Calculated properties

Formula & Symmetry & System & Functional & Remark & Result \\
\hline
an interstitial O2 molecule in amorphous In-Ga oxide (In:Ga = 1:5) & - & at a site beside a void where it rests at charge 0 as a triplet O2 molecule, with O bonded to In at 2.55 Å, and O bonded to no metal, Fermi level at the conduction band minimum, against O2 gas & HSE06 (relaxed in HSE06) & a learned potential made the glass; not checked against measurements, and a related check on crystals missed; without dispersion; one site in one model; includes a lasting rearrangement of the glass & defect formation energy, q = 0 1.49 eV \\
diamond cubic Si & Fd-3m & Sn on Si's site next to interstitial Co, charge +1, spin 1, about C2v symmetry, nucleus: Co with 9 Si at 2.40 to 2.77 Å and 1 Sn at 2.85 Å, part of the defect and with the most spin & PBEsol on HSE06 geometries & - & spin-up minus spin-down electron count in the atom's Voronoi cell 1.306 electrons \\
a-Ga-Zn-O (cation ratio Ga:Zn = 1:1) & - & Zn atom (bonded to 5 O at 1.86 to 2.26 Å), sample 8, generated by quenching, no defect introduced & DFT (r2SCAN) & such values missed their lab check; a learned potential made the glass; the sign means little, as η is near 1 & C_Q (e²qQ/h) of ⁶⁷Zn 25.1 MHz; electric-field-gradient (EFG) asymmetry η 0.92 \\
W on Ga's site near the interface of amorphous SiO2 on amorphous InGaZnO4 (model 2) & - & 1.8 angstroms inside the InGaZnO4 (amorphous) from interface 1 & HISS & one site in one model; shallow levels aren't counted; includes a wider rearrangement of the stack & stable charge q between the valence and conduction band edges of a-InGaZnO4 3 e \\
the gas-phase dissociation VEt3(OH) → VEt2(OH) + C2H5 & - & - & B2GP-PLYP-D3(BJ)//ωB97X-D3(BJ) & not checked against measurements & BDE(0 K) 2.15 eV \\
the gas-phase insertion SiH2I2 + SiF2 → SiH2ISiF2I & - & - & transition-state theory with Eckart tunneling on CCSD(T)//ωB97X-D3(BJ) & the same calculation in ωB97M-V missed its lab check on rates; may be far slower at low pressure; its basis overbinds saddles with such heavy atoms, so the barrier is probably too low & log₁₀[k∞(100 °C)/(cm³ molec⁻¹ s⁻¹)] -23.0; log₁₀[k∞(200 °C)/(cm³ molec⁻¹ s⁻¹)] -21.2; log₁₀[k∞(300 °C)/(cm³ molec⁻¹ s⁻¹)] -20.0; log₁₀[k∞(400 °C)/(cm³ molec⁻¹ s⁻¹)] -19.2 \\
H-terminated Ge(110) (one H per surface Ge atom) & - & etch step (*Ge)(*GeH)2Ge(OH) + H2O(g) → (*GeH)2Ge(OH)2 + *GeH (H2O breaking the Ge-Ge back bond), in-plane cell area of 1.36 nm² & rev-vdW-DF2//r²SCAN+rVV10 & r2SCAN+rVV10 missed its lab check on barriers; a higher saddle may lie on the way; the saddle covers only part of the step & barrier height ΔE‡ above the adsorbed pre-reaction complex 1.35 eV; ΔE‡ measured from the separated reactants 1.00 eV; ΔE‡_rev 0.69 eV \\
Hf(NH)Cl2(ads) → HfCl2(ads) + NH(ads) on mixed-terminated (Hf/N) HfN(100) & - & - & optB88-vdW//rev-vdW-DF2 & this method puts whole depositions too far uphill & reaction energy relative to isolated adsorbed species, without coadsorbate interactions 1.32 eV \\